DFT results

1. manganese at the Σ5 (001) twist grain boundary in body-centered cubic molybdenum, solute at the Mo site with the most free volume, 1 atom per 0.99 nm²: r2SCAN (remark: this method missed its lab check) segregation energy relative to a substitutional site in bulk Mo (negative = favorable segregation) -0.20 eV
2. Co at the coincidence-site interface joining Mo(110) to TiN(001), lowest-energy interstitial site, 1 solute per 0.84 nm², 12:10 surface-cell coincidence, twist 26.2°, TiN strain -1.9% and -4.1%: r2SCAN (remark: not checked against measurements; an idealized interface, with no sites tried inside the TiN) segregation energy relative to a substitutional site in bulk Mo (negative = favorable segregation) -1.24 eV